DFT results

formula	symmetry	system	functional	remark	result
YAlO3	Pmc21	-	vdW-DF-cx	doubtful	hole mass (harmonic mean over directions) 1.469 m_e
NaGaGeO4	I-4	-	PBEsol	-	hole mass (harmonic mean over directions) 2.692 m_e; shear modulus (Hill average) 22.76 GPa; Young's modulus (Hill average) 58.80 GPa; elastic constant C11 89.13 GPa; elastic constant C12 31.87 GPa
Sr2LaNbO6	C2/m	-	GAM	-	hole mass (harmonic mean over directions) 3.659 m_e
Ti3N4	C2/m	-	TASK	-	hole mass (harmonic mean over directions) 0.566 m_e
YIn5Bi2O14	C2/m	-	PBEsol	-	hole mass (harmonic mean over directions) 1.257 m_e; shear modulus (Hill average) 60.31 GPa; Young's modulus (Hill average) 160.0 GPa; highest zone-centre vibration of the computed cell 704.2 cm⁻¹; Poisson's ratio (Hill average) 0.327; longitudinal speed of sound in a polycrystal 5.547 km/s
Zn4SSe2Te	Amm2	-	LDA	-	hole mass (harmonic mean over directions) 0.207 m_e
AgZn2AlSe4	I-42m	-	PBEsol	-	hole mass (harmonic mean over directions) 0.270 m_e; shear modulus (Hill average) 23.54 GPa; Young's modulus (Hill average) 62.87 GPa; elastic constant C11 83.95 GPa; elastic constant C12 53.46 GPa; elastic constant C13 54.19 GPa
Sr4SnS5	I4/mmm	-	WC	-	hole mass (harmonic mean over directions) 0.148 m_e
CdAlAsTe	R3m	-	r²SCAN	-	hole mass (harmonic mean over directions) 0.231 m_e; shear modulus (Hill average) 25.75 GPa; Young's modulus (Hill average) 66.76 GPa; elastic constant C11 90.24 GPa; elastic constant C12 33.56 GPa
Al4NP2As	Pmm2	-	PBEsol	doubtful	hole mass (harmonic mean over directions) 0.367 m_e
MgZn5Se4Te2	P3m1	-	PBEsol	-	hole mass (harmonic mean over directions) 0.255 m_e; shear modulus (Hill average) 22.29 GPa; Young's modulus (Hill average) 58.94 GPa; elastic constant C11 88.24 GPa; elastic constant C12 41.70 GPa
BeCd2Se3	P3m1	-	LDA (VWN)	-	hole mass (harmonic mean over directions) 0.233 m_e
K3Na3O2S	Cm	-	PBEsol	doubtful	hole mass (harmonic mean over directions) 6.999 m_e
Na4GaI5	I4/m	-	SCAN	-	hole mass (harmonic mean over directions) 0.559 m_e
CaPS3	R-3	-	SG4	doubtful	hole mass (harmonic mean over directions) 1.584 m_e
CsLaSe2	R-3m	-	PBEsol	-	hole mass (harmonic mean over directions) 0.606 m_e; shear modulus (Hill average) 18.94 GPa; Young's modulus (Hill average) 48.04 GPa; elastic constant C11 62.11 GPa; elastic constant C12 19.48 GPa
Ga2SeTeS	Cc	-	BEEF-vdW	-	hole mass (harmonic mean over directions) 0.989 m_e; energy of mixing from Ga2SeTe2 and Ga2SeS2 in the Imm2 structure 18.07 meV/atom
HfZrPtS6	P3m1	-	r²SCAN+D3(BJ)	-	hole mass (harmonic mean over directions) 1.035 m_e
HfSn2GeO8	Cmmm	-	r²SCAN+rVV10	-	hole mass (harmonic mean over directions) 1.677 m_e
Rb2CdZnF6	Fm-3m	-	BEEF-vdW	doubtful	hole mass (harmonic mean over directions) 1.183 m_e
Cs2Ag2Si3C	Pmm2	-	PBEsol	doubtful	hole mass (harmonic mean over directions) 1.275 m_e
ordered Na0.8K0.2I	Immm	-	r²SCAN	-	hole mass (harmonic mean over directions) 0.906 m_e
Ag2LiRhH6	P-3m1	-	r²SCAN+D3(BJ)-ATM	-	hole mass (harmonic mean over directions) 0.506 m_e; highest zone-centre vibration of the computed cell 1822 cm⁻¹
Ag2CdSnBr6	R3	-	PBEsol	-	hole mass (harmonic mean over directions) 0.945 m_e; shear modulus (Hill average) 7.03 GPa; Young's modulus (Hill average) 19.88 GPa; elastic constant C11 47.73 GPa; elastic constant C12 33.26 GPa
Sr2BaCaMg2P2As2	Cm	-	LDA	-	hole mass (harmonic mean over directions) 0.484 m_e
CsRb2TcO4	I-4	-	r²SCAN	doubtful	hole mass (harmonic mean over directions) 5.641 m_e
rosiaite-type CaSb2O6	-	-3% biaxial strain parallel to (0001)	PBEsol	doubtful	hole mass (harmonic mean over directions) 2.548 m_e
Ca4TeSeF4	Cmmm	-	r²SCAN+D3(BJ)	-	hole mass (harmonic mean over directions) 0.604 m_e; highest zone-centre vibration of the computed cell 382.6 cm⁻¹; energy of mixing from Ca2TeF2 and Ca2SeF2 in the I4/mmm structure 9.653 meV/atom
KNaTeBr2Cl4	C2	-	r²SCAN	doubtful	hole mass (harmonic mean over directions) 2.786 m_e
BaTeI	Immm	-	rVV10	doubtful	hole mass (harmonic mean over directions) 1.242 m_e
Sr2PbS4	P21/m	-	r²SCAN+rVV10	-	hole mass (harmonic mean over directions) 0.535 m_e
LaLuCu2O2S2	P4mm	-	PBEsol	-	hole mass (harmonic mean over directions) 0.733 m_e; shear modulus (Hill average) 31.38 GPa; Young's modulus (Hill average) 85.11 GPa; elastic constant C11 197.6 GPa; elastic constant C12 55.49 GPa